Calculated properties

With r²SCAN, of the electrons alone, at long wavelengths, we obtain for Ti2LaNaO6 (R32, #155) a refractive index of 2.423 and a birefringence Δn of 0.021.

Calculations on BaYTe2 (P63/mmc) with linear response in PBEsol yield an EPC constant λ of 0.29.

With r²SCAN+rVV10, we obtain for LaLiSb2 (P4/nmm, #129) an E_form of -1.06 eV atom⁻¹.

With r²SCAN+rVV10, we obtain for chalcopyrite CuBS2 an E_form of -0.46 eV atom⁻¹.

With r2SCAN, we obtain for CdTi3N2 (P63/mmc) a net magnetic moment μ of 0.00 μB/atom.

With perturbation theory for the dielectric response (r²SCAN), we obtain for Zn3PoBr4 (P1, #1) a clamped-ion dielectric constant ε_∞ for polaron modeling of 4.35.

With r²SCAN+rVV10, we obtain for SnBiCsSe3 (P3m1, #156) an ε_s of 50.0.

Calculations on In2MgLi (I-4m2, #119) with r2SCAN yield a theoretical density of 4.98 g cm⁻³, an energy of cohesion of 2.23 eV atom⁻¹ and a total density of states (TDOS) at E_F of 0.345 per eV per atom.